Simulation summary

At the rev-vdW-DF2 level, CH3C/NiAl(100) (Al-terminated) (remark: this method missed its lab check; some starts fell apart, so it may be short-lived) shows a formation energy referenced to gas-phase CH4 and H2 of 1.39 eV.